DFT-r2SCAN predicts that MoP2 in C2/m has a smallest first-neighbour distance of phosphorus of 2.198 Å and a largest P–ligand distance in the first coordination shell of 2.735 Å. DFT-PBEsol predicts that TaSrP2O8 in C2/m has a smallest first-neighbour distance of phosphorus of 1.508 Å and a largest P–ligand distance in the first coordination shell of 1.565 Å. DFT-r2SCAN predicts that Al2NP in Cm has a smallest first-neighbour distance of phosphorus of 2.292 Å and a largest P–ligand distance in the first coordination shell of 2.351 Å.